Q: What does DFT (LDA) give for Au2Zn3Ga3 intermetallic in R32?
A: The density of states within about 0.2 eV of the Fermi level is 0.181 states/eV per atom.